First-principles data

| compound | space group | theory | result |
|---|---|---|---|
| ordered BaSe₀.₅S₀.₅ | R3̄m | HSE06 | computed min. direct gap 3.10 eV; computed band-gap energy (incl. SOC) 2.78 eV; computed direct band gap with SOC 2.98 eV |
| Ca₃Hf₂ZrAs₆ (calcium hafnium zirconium arsenide) | C2/m | r2SCAN | number of 5d electrons per hafnium atom in filled states 2.7; number of 4d electrons per zirconium atom in filled states 2.8; number of 4s electrons per arsenic atom in filled states 1.6; E_F-referenced center of mass of the occupied As 4s partial DOS -10.65 eV; number of 4p electrons per arsenic atom in filled states 4.3; E_F-referenced center of mass of the occupied As 4p partial DOS -2.56 eV |
| Y₃Cu₂Ge₃ (yttrium copper germanide) | Cmcm | r2SCAN | ΔH_f -0.77 eV/atom |
| BiIn₂GaSe₆ (bismuth indium gallium selenide) | C2/c | r2SCAN | E_g (r2SCAN, no SOC) 1.47 eV |